DFT results

Crystal  Symmetry  System  Theory  γ_surf [J m-2]
trigonal lithium manganese selenide LiMnSe₂  P3̄m1, no. 164  (101̄0)-oriented surface  DFT (r2SCAN)  0.36
monoclinic Sc₄RhSn₄ intermetallic  C2/m, no. 12  (201̄)-oriented surface  DFT (r2SCAN)  0.79
Li2Zr5N6  R-3m  (0001) surface  DFT (r2SCAN)  0.48
triclinic zinc indium aluminum sulfide Zn₄InAl₅S₁₂  P1, no. 1  (110)-oriented surface  DFT (r2SCAN)  0.56
monoclinic YPd₄Cu₆Au₂ intermetallic  Cm, no. 8  (301)-oriented surface  DFT (r2SCAN)  1.50
HgIn2SnSe2S4  I41/amd  (001) surface  r2SCAN+rVV10  0.33
orthorhombic iron cobalt silicide FeCo₂Si₃  P2₁2₁2₁, no. 19  (013)-oriented surface  DFT (r2SCAN)  2.07
hexagonal rubidium scandium oxide RbScO₂  P6₃/mmc, no. 194  (101̄0)-oriented surface  r2SCAN+rVV10  0.91